Simulation summary

At the RPBE//rev-vdW-DF2 level, the reaction Ir(EtCp)(chd)* → Ir(EtCp)* + chd* on Ir(111) precovered with 5.6 CO per nm² (1.61 nm² cell, chd: 1,3-cyclohexadiene) (remark: the barrier may be too high, as the path starts above the reactants' lowest state; the clean surface's value is doubtful; DFT didn't follow the whole path) shows a transition-state energy relative to that on the clean surface, both referenced to the gas phase of 1.49 eV. According to optB88-vdW//rev-vdW-DF2, the reaction Ru(cymene)(tmm)* → Ru(CH2C(CH)CH2)(cymene)* + H* on Ru(0001) precovered with 7.5 NH per nm² (1.59 nm² cell, cymene: p-cymene, tmm: trimethylenemethane) (remark: the same calculation in rev-vdW-DF2 missed its lab check on clean surfaces' barriers; the layer has a lower arrangement that the search missed; the clean surface's value is doubtful; it binds differently on the clean surface) has a transition-state energy relative to that on the clean surface, both referenced to the gas phase of 0.99 eV. At the RPBE//rev-vdW-DF2 level, the reaction Si2H6* → SiH3SiH2* + H* on Si-terminated PtSi(011) (axes b < a < c) precovered with 3.8 CH2CHCH2 per nm² (in-plane cell area 1.58 nm²) (remark: the saddle has no imaginary mode on a rigid slab; the barrier may be too low, as DFT didn't follow the whole path; it binds differently on the clean surface) shows a transition-state energy relative to that on the clean surface, both referenced to the gas phase of 0.93 eV. At the r2SCAN+rVV10//rev-vdW-DF2 level, CH3OH* dissociation into CH3* and OH* on Mo(110) with 4.5 preadsorbed N(CH3)2 per nm² (in-plane cell area 1.12 nm²) (remark: the same calculation in rev-vdW-DF2 missed its lab check on clean surfaces' barriers; the layer rearranges into a higher form than its reference, and a lower one may exist; only an estimate, as no saddle converged; it binds differently on the clean surface) shows a transition-state energy relative to that on the clean surface, both referenced to the gas phase of 0.16 eV. At the optB88-vdW//rev-vdW-DF2 level, the HCOOH* → HCOO* + H* step on an Rh(111) slab with 2.5 Me-amd per nm² already adsorbed (1.57 nm² cell, Me-amd: N,N'-dimethylacetamidinate) (remark: the same calculation in rev-vdW-DF2 missed its lab check on clean surfaces' barriers; the clean surface's value is doubtful; the clean surface's cell may differ in width) shows a transition-state energy relative to that on the clean surface, both referenced to the gas phase of -0.19 eV. According to optB88-vdW//rev-vdW-DF2, the reaction CO2* → CO* + O* on Ni-terminated δ-Ni2Si(100) (axes b < a < c) precovered with 5.7 CO per nm² (1.05 nm² cell) (remark: the same calculation in rev-vdW-DF2 missed its lab check on clean surfaces' barriers; the layer rearranges into a higher form than its reference, and a lower one may exist; it binds differently on the clean surface) has a transition-state energy relative to that on the clean surface, both referenced to the gas phase of 0.30 eV. According to r2SCAN+rVV10//rev-vdW-DF2, the reaction Sc(MeCp)3* → Sc(cyclo[C(CH2)CHCHCHCH])(MeCp)2* + H* on Al/Sc-terminated Al3Sc(111) precovered with 6.9 CH3 per nm² (in-plane cell area 2.03 nm²) (remark: the same calculation in rev-vdW-DF2 missed its lab check on clean surfaces' barriers; the surface itself rearranges; the layer rearranges into a higher form than its reference, and a lower one may exist; it binds differently on the clean surface) has a transition-state energy relative to that on the clean surface, both referenced to the gas phase of 1.22 eV. According to optB88-vdW//rev-vdW-DF2, the elementary step SiH3Cl* → SiH2Cl* + H* on the Si termination of TaSi2(10-12) at 6.5 nm⁻² I precoverage (in-plane cell area 1.53 nm²) (remark: the same calculation in rev-vdW-DF2 missed its lab check on clean surfaces' barriers; the barrier may be far too high, as the path may not begin at the reactant's lowest pose; the surface itself rearranges; the layer rearranges into a higher form than its reference, and a lower one may exist; the search may have missed a lower arrangement of the layer; getting through the layer probably has a higher barrier; it binds differently on the clean surface) has a transition-state energy relative to that on the clean surface, both referenced to the gas phase of 1.68 eV. At the RPBE//rev-vdW-DF2 level, SiH2I2(ads) → SiHI2(ads) + H(ads) on Si-terminated IrSi(011), axes b < a < c, at an Cl precoverage of 8.9 nm⁻² (in-plane cell area 1.57 nm²) (remark: only an estimate, as no saddle converged; it binds differently on the clean surface) shows a transition-state energy relative to that on the clean surface, both referenced to the gas phase of 2.34 eV. At the RPBE//rev-vdW-DF2 level, the reaction Ni(CH2CHCH2)(Cp)* → Ni(cyclo[CCHCHCHCH])(CH2CHCH2)* + H* on Ni/Si-terminated NiSi(111) precovered with 5.2 Cl per nm² (in-plane cell area 1.16 nm²) (remark: the layer rearranges into a higher form than its reference, and a lower one may exist; the search may have missed a lower arrangement of the layer; it binds differently on the clean surface) shows a transition-state energy relative to that on the clean surface, both referenced to the gas phase of 1.31 eV. At the r2SCAN+rVV10//rev-vdW-DF2 level, SiH3N(CH3)2* → SiH2N(CH3)2* + H*, Co/Si-terminated CoSi(100), 2.6 acac nm⁻² precoverage (1.56 nm² cell, acac: acetylacetonate) (remark: the same calculation in rev-vdW-DF2 missed its lab check on clean surfaces' barriers; the energy of spin polarization is rev-vdW-DF2's; the slab's lower magnetic state isn't used; it binds differently on the clean surface; the clean surface's cell may differ in width; the top lies below the separated reactants or products) shows a transition-state energy relative to that on the clean surface, both referenced to the gas phase of 1.79 eV. According to rev-vdW-DF2, SiH2Cl2(ads) → SiH2Cl(ads) + Cl(ads) on C54 TiSi2(111) (Si termination, CH3CH(CH3)O precoverage 4.4 nm⁻²) (in-plane cell area 1.36 nm²) (remark: this method missed its lab check on clean surfaces' barriers; the layer has a lower arrangement that the search missed; the surface itself rearranges; counts from the reactant's rearranged layer; the top may be too high, as its layer is in a higher form than the reactant's; the search may have missed a lower arrangement of the layer; getting through the layer probably has a higher barrier; it binds differently on the clean surface; the clean surface's value is doubtful) has a transition-state energy relative to that on the clean surface, both referenced to the gas phase of 1.33 eV. According to optB88-vdW//rev-vdW-DF2, the reaction AlH3(N(CH3)3)* → AlH2(N(CH3)3)* + H* on Al/Ni-terminated NiAl(110) precovered with 3.0 (EtCp) per nm² (in-plane cell area 1.64 nm²) (remark: the same calculation in rev-vdW-DF2 missed its lab check on clean surfaces' barriers; the clean surface's cell may differ in width) has a transition-state energy relative to that on the clean surface, both referenced to the gas phase of 0.68 eV. According to rev-vdW-DF2, the Ta(CH3)3Cl2* → Ta(CH3)3Cl* + Cl* step on Al-terminated Al3Ta(110) at a C2H5 precoverage of 5.0 nm⁻² (in-plane cell area 1.4 nm²) (remark: this method missed its lab check on clean surfaces' barriers; the barrier may be too high, as the path starts above the reactants' lowest state; the layer rearranges into a higher form than its reference, and a lower one may exist; it binds differently on the clean surface) has a transition-state energy relative to that on the clean surface, both referenced to the gas phase of 1.03 eV. According to RPBE//rev-vdW-DF2, the elementary step Ti(CH3)Cl3* → Ti(CH3)Cl2* + Cl* on the Al termination of Al3Ti(110) at 17.1 nm⁻² H precoverage (in-plane cell area 1.4 nm²) (remark: the search may have missed a lower arrangement of the layer; it binds differently on the clean surface) has a transition-state energy relative to that on the clean surface, both referenced to the gas phase of 0.68 eV. At the RPBE//rev-vdW-DF2 level, the SiH3Cl* → SiH2Cl* + H* step on Si-terminated CoSi2(111) at a CO precoverage of 3.6 nm⁻² (in-plane cell area 1.12 nm²) (remark: DFT didn't follow the whole path; the clean surface's value is doubtful; it binds differently on the clean surface) shows a transition-state energy relative to that on the clean surface, both referenced to the gas phase of 0.52 eV. According to RPBE//rev-vdW-DF2, the reaction SiH3N(CH3)2* → N(CH3)2* + SiH3* on Si-terminated MnP-type RhSi(011) (axes b < a < c) precovered with 10.1 F per nm² (in-plane cell area 1.58 nm²) (remark: the layer has a lower arrangement that the search missed; the barrier may be far too high, as the path may not begin at the reactant's lowest pose; the surface itself rearranges; counts from the reactant's rearranged layer; the top may be too high, as its layer is in a higher form than the reactant's; may include a further rebuilding of the surface; only an estimate, as no saddle converged; it binds differently on the clean surface; further bonds break past the saddle) has a transition-state energy relative to that on the clean surface, both referenced to the gas phase of 0.53 eV. At the optB88-vdW//rev-vdW-DF2 level, the reaction Si2Cl6* → 2 SiCl3* on Si-terminated tetragonal MoSi2(112) precovered with 1.8 C6H6 per nm² (in-plane cell area 1.65 nm²) (remark: the same calculation in rev-vdW-DF2 missed its lab check on clean surfaces' barriers; the clean surface's value is doubtful; only an estimate, as no saddle converged; the clean surface's cell may differ in width; further bonds break past the saddle) shows a transition-state energy relative to that on the clean surface, both referenced to the gas phase of 0.31 eV. According to optB88-vdW//rev-vdW-DF2, the reaction Cu(Me-amd)* → Cu* + Me-amd* on Al-terminated θ-CuAl2(001) precovered with 6.2 C2H5 per nm² (1.46 nm² cell, Me-amd: N,N'-dimethylacetamidinate) (remark: the same calculation in rev-vdW-DF2 missed its lab check on clean surfaces' barriers; the layer has a lower arrangement that the search missed; the barrier may be far too high, as the path may not begin at the reactant's lowest pose; the saddle has no imaginary mode on a rigid slab; the surface itself rearranges; the clean surface was searched harder than the layer) has a transition-state energy relative to that on the clean surface, both referenced to the gas phase of 1.96 eV. According to RPBE//rev-vdW-DF2, the reaction Ru(chd)(CO)3* → Ru(cyclo[CH2CHCHCHCHCH])(CO)3* + H* on Al-terminated RuAl(100) precovered with 22.3 Ru per nm² (1.61 nm² cell, chd: 1,3-cyclohexadiene) (remark: the program warned about an electronic state; the layer rearranges into a higher form than its reference, and a lower one may exist; the search may have missed a lower arrangement of the layer; it binds differently on the clean surface; further bonds break past the saddle) has a transition-state energy relative to that on the clean surface, both referenced to the gas phase of -2.85 eV. According to r2SCAN+rVV10//rev-vdW-DF2, the reaction SiCl2* → SiCl* + Cl* on Si-terminated Mo3Si(110) precovered with 11.8 O per nm² (1.35 nm² cell) (remark: the same calculation in rev-vdW-DF2 missed its lab check on clean surfaces' barriers; the layer has a lower arrangement that the search missed; the saddle has no imaginary mode on a rigid slab; the surface itself rearranges; the layer rearranges into a higher form than its reference, and a lower one may exist) has a transition-state energy relative to that on the clean surface, both referenced to the gas phase of 0.45 eV. At the RPBE//rev-vdW-DF2 level, the splitting of surface-bound SiH2I2 into adsorbed SiH2I and one iodine adatom on the silicon-terminated (112) face of tetragonal WSi2 precovered with 6.4 bromine atoms per square nanometer (in-plane cell area 1.24 nm²) (remark: the layer has a lower arrangement that the search missed; the surface itself rearranges; the layer rearranges into a higher form than its reference, and a lower one may exist; it binds differently on the clean surface) shows a transition-state energy relative to that on the clean surface, both referenced to the gas phase of 2.69 eV. According to RPBE//rev-vdW-DF2, the SiH4* → SiH3* + H* step on Si-terminated NiSi2(111) at a CH2CHCH2 precoverage of 5.2 nm⁻² (in-plane cell area 1.15 nm²) (remark: the layer has a lower arrangement that the search missed; the surface itself rearranges; the search may have missed a lower arrangement of the layer; it binds differently on the clean surface) has a transition-state energy relative to that on the clean surface, both referenced to the gas phase of 0.99 eV.